DFT results

crystal, space group, functional, remark, net magnetic moment μ [Bohr magnetons per atom]
Y2ZrO5, P21/c, PBE0, -, 0.00
Sr16SnSi7O32, P1, r2SCAN0, -, 0.00
tetragonal ordered Mg0.25Hg0.25Zn0.5Se, "I-4, #82", HSE06+D3, -, 0.00
triclinic Cs3(O2)2, "P-1, #2", r2SCAN+rVV10, the magnetic order is undecided, 0.14
hexagonal Hf3Ti7Ga3Sb3, "P-62m, #189", r2SCAN+rVV10, -, 0.00
triclinic Mg3Ga3N5, "P-1, #2", DFT-r2SCAN, -, 0.00
TaGa2, P63/mmc, DFT-r2SCAN, -, 0.00
Sr2Sb2O7 weberite, -, r2SCAN+rVV10, -, 0.00
3R-MoS2, -, r2SCAN+rVV10, -, 0.00
cubic InAl31N32, "P-43m, #215", DFT-r2SCAN, -, 0.00
tetragonal Pt5Be3, "P4/mmm, #123", DFT-r2SCAN, -, 0.00
rhombohedral CuFeO3, "R-3, #148", r2SCAN+U+rVV10, -, 0.60
LiNbO3-type ZnTiO3, "R3c, #161", HSEsol, -, 0.00
triclinic Na4CrO5, "P-1, #2", r2SCAN+U, -, 0.00
orthorhombic SrYScTe4, "Pnma, #62", DFT-r2SCAN, -, 0.00
U2NiSb4, P-4m2, r2SCAN+rVV10, -, 0.00